DFT results

alpha-Al2O3 (R-3c), Nb on Al's site, charge -1, 3 unpaired electrons, no free-carrier scattering, averaged over directions | r2SCAN + T-matrix and Boltzmann transport (remark: this method missed its lab check on dopants that give free carriers; the defect's scattering is probably a little low; leaves out scattering by the defect's spin or reorientation) | defect concentration giving ΔκL/κL,0 = −10% at 300 K 2.1e+19 cm^-3 | defect concentration giving ΔκL/κL,0 = −50% at 300 K 3.6e+20 cm^-3
melt-quenched amorphous InGaZnO4 (quench rate 270 K/ps), O atom (bonded to 1 In, 1 Ga and 2 Zn; 3.02 Å from the defect) at interstitial H (charge +1; as a hydroxyl; nearest metals Zn at 2.5 Å, Zn at 2.5 Å, In at 2.7 Å, Ga at 3.0 Å and Ga at 3.0 Å) | HSE06 on r2SCAN geometries (remark: such values missed their lab check; a learned potential made the glass) | ¹⁷O C_Q 2.71 MHz
the gas-phase dissociation NiCl2(NCMe)⁺ → NiCl2 + MeCN⁺, NCMe: acetonitrile | ωB97M-V//ωB97X-D3(BJ) (remark: not checked against measurements; spin-contaminated) | energy change on dissociation at 0 K 3.31 eV
an isolated pair of neutral Al and Pd atoms, lowest electronic state found, classical scattering by the repulsive part of the potential, by centre-of-mass energy | scalar-relativistic CCSD(T) (remark: not checked against measurements) | diffusion cross-section Q⁽¹⁾ at E = 100 eV 3.59 Å² | diffusion cross-section Q⁽¹⁾ at E = 300 eV 2.21 Å² | diffusion cross-section Q⁽¹⁾ at E = 1000 eV 1.10 Å² | diffusion cross-section Q⁽¹⁾ at E = 3000 eV 0.529 Å²
the aqueous cleavage of the Sn-O bond of Sn(CH3)(OH)2-OSn(OH)2CH3 (a cluster model of a tin-oxo resist) by H3PO4, 3 further explicit waters, etchant at 1 mol/L, a path on which the metal first binds the new group | ωB97M-V/SMD//B3LYP-D4 (remark: this method missed its lab check; no saddle was found, so a constrained structure stands in for it; includes the metal's uptake of water; the metal may hold too few waters; forms with a further bridge, which can be much lower, were left out) | electronic energy of TS1 (Sn–O bond formation) relative to the isolated reactants -90.4 kJ/mol | third-step (Sn–O bond scission) transition-state electronic energy relative to the reactants at infinite separation -95.9 kJ/mol
gas-phase reaction e + CF3SH → SH⁺ + CF3 + 2e, parent molecule: trifluoromethanethiol | CCSD(T)//ωB97X-D3(BJ) (remark: not checked against measurements) | thermodynamic threshold (T = 0 K) 13.62 eV
monoclinic HfO2 (P21/c), Y on Hf's site, net spin 1 μB at charge 0 and 0 μB at charge -1 | hybrid DFT (HSE06) (remark: the same atoms are lower as another defect; such values missed their lab check) | effective phonon energy ħΩ in charge state 0, along the 0/-1 configuration coordinate 24 meV | Franck–Condon energy EFC in final charge state -1, from the ground-state geometry of initial charge state 0 1.27 eV | SHR in charge state -1, from the geometry of charge state 0 39 | effective phonon energy ħΩ in charge state -1, along the 0/-1 configuration coordinate 28 meV | free-to-bound emission linewidth at 0 K (electron capture in charge state 0) 0.54 eV
amorphous In-Ga-Zn-O (In:Ga:Zn = 3:2:1), In atom (neighbours O at 2.14, 2.15, 2.22 and 2.27 Å; H at 1.77 Å; nearest metal Ga at 2.98 Å; 1.77 Å from the defect) at an O vacancy holding one H (charge +1; as H on metal; the missing O was bonded to 2 In and 1 Zn; nearest metals In at 1.9 Å, Zn at 2.3 Å, In at 2.6 Å, Ga at 2.9 Å and Ga at 3.3 Å) | DFT (r2SCAN) (remark: such values missed their lab check, which had only other elements; a learned potential made the glass; includes a lasting rearrangement of the glass) | nuclear quadrupole interaction constant C_Q(¹¹⁵In) -282 MHz | quadrupolar asymmetry parameter ηQ 0.27